Calculated properties

According to r2SCAN+rVV10, Ni-doped polar orthorhombic HfO$_{2}$ (Pca2₁) with Ni on 3.12% of cation sites and charge-compensating vacancies on 1.56% of O sites (σ = 0, one Hf$_{31}$NiO$_{63}$ SQS supercell, coherent polarization reversal with polar/spacer layer exchange) (remark: another path to the same state is lower) has a volume per cation site (at the transition state) of 35.12 Å³ and a calculated band gap (at the transition state) of 2.54 eV.
At the r2SCAN+rVV10 level, Sc-substituted wurtzite GaN (8.33% cation-site substitution) ((0001) film biaxially strained by -2%, one Ga$_{44}$Sc$_{4}$N$_{48}$ SQS, P reversal in 48 f.u., lowest path found, path unconstrained) shows a volume per cation site (at the transition state) of 22.92 Å³, a c/a ratio (at the transition state) of 1.708 and a calculated band gap (at the transition state) of 2.61 eV.
According to r2SCAN+rVV10, wurtzite GaN with Ca on 16.7% of the cation sites and Ge on 16.7% of the cation sites (stress-free, one quasi-random Ga32Ca8Ge8N48 cell, lowest unconstrained path found for polarization reversal in 48 formula units) has a volume per cation site (at the transition state) of 24.69 Å³, a c/a ratio (at the transition state) of 1.611 and a calculated band gap (at the transition state) of 1.23 eV.
According to r2SCAN+rVV10, wurtzite GaN co-doped with Zn (25% of cation sites) and Zr (25% of cation sites) (cell relaxed to zero stress, single Ga$_{24}$Zn$_{12}$Zr$_{12}$N$_{48}$ SQS, all units switched together via the layered hexagonal phase) has a volume per cation site (at the transition state) of 24.11 Å³, a c/a ratio (at the transition state) of 1.358 and a calculated band gap (at the transition state) of 1.38 eV.
At the r2SCAN+rVV10 level, AlN in the flat-layer P6_3/mmc-type hexagonal structure (planarity imposed), 33.3% of cation sites occupied by In (0% biaxial strain relative to the wurtzite phase's (0001) plane, one Al$_{32}$In$_{16}$N$_{48}$ SQS cell) shows a volume per cation site of 22.42 Å³, a c/a ratio of 1.520 and a mean in-plane stress (positive if tensile) of -24.0 GPa.
According to r2SCAN+rVV10, wurtzite GaN with Zn on 8.33% of the cation sites and O on 8.33% of the anion sites (stress-free, one quasi-random Ga44Zn4N44O4 cell) has a volume per cation site of 22.71 Å³, a c/a ratio of 1.628 and a mean internal parameter u of 0.3767.
At the r2SCAN+rVV10 level, antipolar orthorhombic Pbca Hf$_{0.5}$Zr$_{0.5}$O$_{2}$ with a tellurium cation fraction of 3.12% (fully relaxed Zr$_{16}$Hf$_{15}$TeO$_{64}$ supercell, one special quasi-random structure) shows a volume per cation site of 33.45 Å³.
According to r2SCAN+rVV10, In-substituted wurtzite Al$_{0.67}$Sc$_{0.33}$N (12.5% cation-site substitution) (cell relaxed to zero stress, single Al$_{26}$Sc$_{16}$In$_{6}$N$_{48}$ SQS, all units switched together via the layered hexagonal phase) has a volume per cation site (at the transition state) of 23.10 Å³, a c/a ratio (at the transition state) of 1.279 and a calculated band gap (at the transition state) of 2.17 eV.
At the r2SCAN+rVV10 level, wurtzite GaN with Lu on 8.33% of the cation sites ((0001) film at 0% biaxial strain, one quasi-random Ga44Lu4N48 cell) shows a volume per cation site of 23.38 Å³, a c/a ratio of 1.616, a mean internal parameter u of 0.3788 and a mean in-plane stress (positive if tensile) of 0.0 GPa.
At the r2SCAN+rVV10 level, antipolar orthorhombic (Pbca) Hf$_{0.5}$Zr$_{0.5}$O$_{2}$ doped with 18.8 cat.% Fe, charge-compensated by oxygen vacancies on 4.69% of the O sites (fully relaxed Hf$_{13}$Zr$_{13}$Fe$_{6}$O$_{61}$ supercell, one special quasi-random structure) shows a volume per cation site of 32.78 Å³ and a net spin moment of the cell (from a start with parallel spins) of 30 μB.
According to r2SCAN+rVV10, orthorhombic antipolar HfO$_{2}$ (space group No. 61, Pbca) containing gadolinium on 6.25% and niobium on 6.25% of its cation sites (fully relaxed Hf$_{28}$Gd$_{2}$Nb$_{2}$O$_{64}$ supercell, one special quasi-random structure) has a volume per cation site of 33.18 Å³.
According to r2SCAN+rVV10, Pca2_1 ZrO$_{2}$:(Al,Ti) with 12.5% Al and 6.25% Ti on the cation sublattice and 3.12% charge-compensating V_O on the O sublattice (fully relaxed Zr$_{26}$Al$_{4}$Ti$_{2}$O$_{62}$ supercell, one special quasi-random structure) has a volume per cation site of 33.27 Å³ and a mean polar displacement of the anions from their fluorite sites of 0.197 Å.
At the r2SCAN+rVV10 level, Sc-doped polar orthorhombic ZrO$_{2}$ (Pca2₁) with Sc on 6.25% of cation sites and charge-compensating vacancies on 1.56% of O sites ((111) film, -2% biaxial strain, one Zr$_{30}$Sc$_{2}$O$_{63}$ SQS) shows a volume per cation site of 33.14 Å³, a mean polar displacement of the anions from their fluorite sites of 0.285 Å and a mean in-plane stress (positive if tensile) of -7.9 GPa.
According to r2SCAN+rVV10, Pca2_1 HfO$_{2}$:(Gd,Ti) with 12.5% Gd and 6.25% Ti on the cation sublattice and 3.12% charge-compensating V_O on the O sublattice (stress-free, single Hf$_{26}$Gd$_{4}$Ti$_{2}$O$_{62}$ special quasirandom structure, collective polarization reversal through the Pbcm intermediate with oxygen crossing the cation planes) (remark: the polar phase is strongly distorted; 4f levels left out) has a volume per cation site (at the transition state) of 33.61 Å³ and a calculated band gap (at the transition state) of 3.35 eV.
At the r2SCAN+rVV10 level, Be-Hf codoped zincblende AlN with 16.7% and 16.7% of the cations replaced, respectively (fully relaxed Al$_{32}$Be$_{8}$Hf$_{8}$N$_{48}$ supercell, one special quasi-random structure) shows a volume per cation site of 21.38 Å³.
At the r2SCAN+rVV10 level, antipolar orthorhombic (Pbca) ZrO$_{2}$ doped with 6.25 cat.% Gd, charge-compensated by oxygen vacancies on 1.56% of the O sites (lattice-matched to the polar phase's (001) plane under +2% biaxial strain, own minimum-energy orientation, cation disorder from a single Zr$_{30}$Gd$_{2}$O$_{63}$ SQS) shows a volume per cation site of 34.75 Å³ and a mean in-plane stress (positive if tensile) of 6.4 GPa.
According to r2SCAN+rVV10, antipolar orthorhombic (Pbca) ZrO2 with Y on 12.5% of the cation sites and compensating vacancies on 3.12% of the O sites, with the dopants filling adjacent cation planes in turn, normal to the polar phase's c axis (no external stress, supercell composition Zr$_{28}$Y$_{4}$O$_{62}$) has a volume per cation site of 34.33 Å³.
According to r2SCAN+rVV10, layered hexagonal (held flat) GaN with Y on 8.33% of the cation sites (clamped to the wurtzite phase's (0001) plane at 0% biaxial strain, one quasi-random Ga44Y4N48 cell) has a volume per cation site of 23.12 Å³, a c/a ratio of 1.582 and a mean in-plane stress (positive if tensile) of -16.5 GPa.
According to r2SCAN+rVV10, Ga-doped monoclinic ZrO$_{2}$ (P21/c) with Ga on 12.5% of cation sites and charge-compensating vacancies on 3.12% of O sites (lattice-matched to the polar phase's (001) plane under 0% biaxial strain, own minimum-energy orientation, cation disorder from a single Zr$_{28}$Ga$_{4}$O$_{62}$ SQS) has a volume per cation site of 34.28 Å³ and a mean in-plane stress (positive if tensile) of 1.2 GPa.
At the r2SCAN+rVV10 level, lutetium-doped zinc blende AlN, 33.3 at.% on the cation sublattice (fully relaxed Al$_{32}$Lu$_{16}$N$_{48}$ supercell, one special quasi-random structure) shows a volume per cation site of 24.41 Å³.
At the r2SCAN+rVV10 level, layered hexagonal phase of AlN containing calcium at 16.7% and tantalum at 8.33% of the cation sites, constrained to stay flat (fully relaxed Al$_{36}$Ca$_{8}$Ta$_{4}$N$_{48}$ supercell, one special quasi-random structure) shows a volume per cation site of 22.09 Å³ and a c/a ratio of 1.242.
According to r2SCAN+rVV10, wurtzite Al0.75Sc0.25N with Ga on 25% of the cation sites (stress-free, one quasi-random Al24Sc12Ga12N48 cell) has a volume per cation site of 22.96 Å³, a c/a ratio of 1.570 and a mean internal parameter u of 0.3873.
According to r2SCAN+rVV10, the tetragonal (P42/nmc) phase of HfO$_{2}$ doped with Pb on 6.25% of cation sites, with 3.12% of the O sites vacant for charge compensation (fully relaxed Hf$_{30}$Pb$_{2}$O$_{62}$ supercell, one special quasi-random structure) (remark: the tetragonal cell is distorted, and is tetragonal only on average) has a volume per cation site of 33.60 Å³.
According to r2SCAN+rVV10, Sc-substituted wurtzite GaN (37.5% cation-site substitution) (cell relaxed to zero stress, single Ga$_{30}$Sc$_{18}$N$_{48}$ SQS, lowest-energy polarization inversion path found with no imposed uniformity, 48 f.u.) has a volume per cation site (at the transition state) of 25.04 Å³, a c/a ratio (at the transition state) of 1.554 and a calculated band gap (at the transition state) of 2.56 eV.